Computed values

We ran r²SCAN on monoclinic UO₂(IO₃)₂ (space group P2₁/c) and found that its mean Bader basin volume V_Bader of U is 14.3 Å^3, its mean Bader basin volume V_Bader of I is 17.2 Å^3 and its mean Bader basin volume V_Bader of O is 16.1 Å^3.